Q: What does PBEsol ΔSCF on r2SCAN+rVV10 geometries give for a Cl atom (in Cl2P; bonded to P, and to Hf of the surface; one of 2 alike) of reacted PCl3 (split into Cl2P (on Hf and O) and Cl (on Hf)) on pristine monoclinic HfO2(-111) (coverage 0.76 per nm²) (remark: not checked against measurements; other products may be lower)?
A: The EB(Cl 2p3/2) − EB(Cl 2p3/2, Cl bonded to P in PCl3 gas) is -1.49 eV.

Task: estimate the HSE06 ΔSCF on r2SCAN+rVV10 geometries result for a Cl atom (in Cl3HSW; bonded to W; accepting 2 H bonds from O; one of 3 alike) of the adsorbed product of the step O-WCl4* + H2S → O-WCl3(SH)* + HCl (earlier: WCl5 binds at O-H and loses Cl as HCl) on α-cristobalite SiO2(101) with 4.9 single silanols per nm² (coverage 0.61 per nm²) (remark: not checked against measurements; the product may have lower forms).
Answer: EB(Cl 2p3/2) − EB(Cl 2p3/2, Cl bonded to H in HCl gas) -2.17 eV

Task: estimate the PBEsol ΔSCF on r2SCAN+rVV10 geometries result for a Cl atom (bonded to 2 Ga of the surface) of reacted SiMe3Cl (split into C3H9Si (on F) and Cl (on Ga)) on fluorinated β-Ga2O3(010) with 2.9 terminal F/nm² and 8.7 bridging F/nm² (coverage 0.73 per nm²) (remark: not checked against measurements; the surface is metastable, as it has a lower form; other products may be lower).
Answer: shift in chlorine 2p3/2 binding energy from that of chlorine bonded to silicon in trimethylchlorosilane (TMCS) vapor 1.24 eV

Q: What does RPBE ΔSCF on r2SCAN+rVV10 geometries give for a Cl atom (bonded to Si) of intact adsorbed SiMe2Cl2 on Ir(111)-(2×2) with 0.25 ML of O in fcc sites (coverage 0.98 per nm²) (remark: not checked against measurements; at best metastable, as a reacted form is lower; the hole is probably overscreened in this small cell)?
A: The core-level Cl 2p3/2 binding-energy shift (relative to Cl bonded to Si in gaseous SiMe2Cl2, after adding the adsorbate-free surface's work function) is -0.45 eV.

Q: What does HSE06 ΔSCF on r2SCAN+rVV10 geometries give for a Cl atom (bonded to Ta, and to Al of the surface; one of 3 alike) of intact adsorbed TaCl5 on bare (0001) surface of α-Al2O3 (coverage 0.73 per nm²) (remark: not checked against measurements)?
A: The Cl 2p3/2 chemical shift referenced to gas-phase TaCl5, mean of 5 Cl bonded to Ta is -1.21 eV.

Q: What does HSE06 ΔSCF on r2SCAN+rVV10 geometries give for a Cl atom (in Cl2Si; bonded to Si; one of 2 alike) of the adsorbed product of the step SiCl3* → SiCl2* + Cl* (earlier: Si2Cl6 dissociates at its bond to SiCl3; SiCl3 = trichlorosilyl) on clean Ge(100)-p(2×2) with buckled dimers (coverage 0.78 per nm²) (remark: not checked against measurements; the product may have lower forms)?
A: The EB(Cl 2p3/2) − EB(Cl 2p3/2, Cl bonded to Si in Si2Cl6 gas) is -2.60 eV.